{"formula": "RbNaO", "sg": "P4/nmm, tetragonal", "xc": "PBE", "density [g/cm³]": 3.66, "cohesive energy [eV/atom]": 2.70}
{"formula": "MnRhZn", "sg": "I4mm, tetragonal", "xc": "r²SCAN", "largest atomic moment [μB]": 3.90, "magnetisation [T]": 0.00, "size of the spin polarisation at Fermi level [%]": 0.0, "lead of parallel spins over the best other order [meV per magnetic atom]": -7.5}
{"formula": "Y2O2BrCl", "sg": "R3m", "xc": "r²SCAN", "net moment [μB per atom]": 0.00}
{"formula": "Mg4NiO4(OH)2", "sg": "P-3m1, trigonal", "xc": "r²SCAN+U+rVV10", "theoretical least direct gap [eV]": 4.10}
{"formula": "K2IrCl6", "sg": "Fm-3m, cubic", "xc": "HSE06", "theoretical least direct gap [eV]": 1.38}
{"formula": "SrNb3O6", "sg": "Immm, orthorhombic", "xc": "r²SCAN", "largest atomic moment [μB]": 0.14, "magnetisation [T]": 0.06, "size of the spin polarisation at Fermi level [%]": 16, "lead of parallel spins over the best other order [meV per magnetic atom]": 10.7}
{"formula": "K2PtAs2", "sg": "Cmcm", "xc": "HSEsol", "energy of formation [eV per atom]": -0.59}
{"formula": "CeCuOSe", "sg": "P4/nmm, tetragonal", "xc": "PBE", "density [g/cm³]": 7.06, "energy above competing phases [meV/atom]": 52, "cohesive energy [eV/atom]": 5.31, "states at Fermi level [per eV per atom]": 1.61}
{"formula": "Sc6CoSb2", "sg": "P-62m", "xc": "PBE", "volume [Å³ per atom]": 21.9}
{"formula": "CrHSeS", "sg": "Imma", "xc": "PBE", "net moment [μB per atom]": 0.00}
{"formula": "LaSCl", "sg": "Pnma, orthorhombic", "observed": "LaSCl (orthorhombic, α-CeSI type, Pbca): density 4.16 g/cm³ (X-ray density, X-ray powder diffraction)", "xc": "r²SCAN", "density [g/cm³]": 4.56, "energy above competing phases [meV/atom]": 31, "cohesive energy [eV/atom]": 5.35}
{"formula": "Fe2GaGe", "sg": "I4/mmm", "xc": "r²SCAN", "theoretical band gap [eV]": 0.00}
{"formula": "Cr2OsO6", "sg": "P4_2/mnm, tetragonal", "xc": "r²SCAN+U", "density [g/cm³]": 7.07}
{"formula": "1T-GeI2", "xc": "r²SCAN+D4", "net moment [μB per atom]": 0.00}
{"formula": "U2ZrP3", "sg": "I4/mmm, tetragonal", "xc": "PBE", "largest atomic moment [μB]": 1.60, "magnetisation [T]": 0.00, "size of the spin polarisation at Fermi level [%]": 0.0, "lead of parallel spins over the best other order [meV per magnetic atom]": -22}
{"formula": "CdTe", "sg": "P-3m1", "observed": "CdTe (F-43m): shear modulus 13.9 GPa (polycrystal), Young's modulus 37.3 GPa", "xc": "r²SCAN+rVV10", "shear modulus [GPa]": 10, "Young's modulus [GPa]": 26.1}
{"formula": "LiSrFeF6", "sg": "P2_1/c, monoclinic", "xc": "r²SCAN+U", "volume [Å³ per atom]": 13.1}
{"formula": "MgMnN2", "sg": "I4_1/amd, tetragonal", "xc": "r²SCAN", "largest atomic moment [μB]": 2.75, "magnetisation [T]": 0.95, "size of the spin polarisation at Fermi level [%]": 96, "lead of parallel spins over the best other order [meV per magnetic atom]": 6.7}
{"formula": "UIrSi", "sg": "Pnma, orthorhombic", "xc": "PBEsol", "remark": "the magnetic order is undecided", "largest atomic moment [μB]": 0.60, "magnetisation [T]": 0.00, "size of the spin polarisation at Fermi level [%]": 0.0, "lead of parallel spins over the best other order [meV per magnetic atom]": -4}
{"formula": "Cs2RbInBr6", "sg": "Fm-3m, cubic", "xc": "DD-RSH-CAM with spin-orbit coupling", "theoretical excess of the least direct gap over the band gap by DD-RSH-CAM [eV]": 0.00}
{"formula": "YScSi3", "sg": "Fmmm, orthorhombic", "xc": "r²SCAN", "energy of formation [eV per atom]": -0.67}
{"formula": "Mn2GaN4", "sg": "Fd-3m, cubic", "xc": "r²SCAN", "largest atomic moment [μB]": 2.57, "magnetisation [T]": 0.85, "size of the spin polarisation at Fermi level [%]": 100, "lead of parallel spins over the best other order [meV per magnetic atom]": 89}
{"formula": "Ni2FeGe", "sg": "Fm-3m, cubic", "xc": "r²SCAN", "bulk modulus [GPa]": 192}
{"formula": "Zr3OsPt2Sn3", "sg": "P-62m, hexagonal", "xc": "PBE", "density [g/cm³]": 11.17, "energy above competing phases [meV/atom]": 116, "cohesive energy [eV/atom]": 5.99, "states at Fermi level [per eV per atom]": 0.44}
{"formula": "Cs3SbS2F4", "sg": "Cm, monoclinic", "xc": "r²SCAN+rVV10", "energy of formation [eV per atom]": -2.14}
{"formula": "Pt2CoGa", "sg": "P4/mmm", "xc": "r²SCAN", "net moment [μB per atom]": 0.00}
{"formula": "Tl3CdCl5", "sg": "I4/mcm", "xc": "PBE", "volume [Å³ per atom]": 31.5}
{"formula": "LiGaSe2", "sg": "P4_12_12, tetragonal", "observed": "LiGaSe2 (Pna21): density 4.24 g/cm³ (single crystal, calculated from X-ray cell)", "xc": "r²SCAN+rVV10", "density [g/cm³]": 4.08, "energy above competing phases [meV/atom]": 47, "cohesive energy [eV/atom]": 3.51}
{"formula": "RbBi2IF6", "sg": "Imm2, orthorhombic", "xc": "r²SCAN", "electronic permittivity by r2SCAN": 3.16}
{"formula": "V3Mn", "sg": "Pm-3n, cubic", "xc": "r²SCAN", "energy of formation [eV per atom]": -0.06}
{"formula": "tetragonal KN3", "observed": "density 2.038 g/cm³", "xc": "HSE06", "theoretical least direct gap [eV]": 5.52, "density [g/cm³]": 1.98, "energy above competing phases [meV/atom]": 6}
{"formula": "Ti3GaB4", "sg": "P-6m2, hexagonal", "xc": "PBE", "energy of formation [eV per atom]": -0.92}